Within RPBE//rev-vdW-DF2, CHCHCH on Rh(211) (remark: the same calculation in rev-vdW-DF2 missed its lab check) is found to have an energy of formation from CH4(g) and H2(g) of 3.67 eV.